Simulation summary

bare β-Ga2O3(010), surface Ga atom (bonded to 3 O, and to O of the adsorbate; 0.1 Å below the adsorbate-free surface's top heavy atom) beside intact adsorbed EtOH, coverage 0.73 per nm²
functional: r2SCAN ΔSCF on r2SCAN+rVV10 geometries
remark: its lab check passed, but had no case like this; the surface is metastable, as it has a lower form
Ga 2p3/2 chemical shift referenced to the substrate's own Ga 2p3/2 line: -0.16 eV
initial-state contribution to the Ga 2p3/2 core-level shift relative to the substrate peak: -0.23 eV
final-state component of the Ga 2p3/2 CLS (referenced to the substrate line): 0.07 eV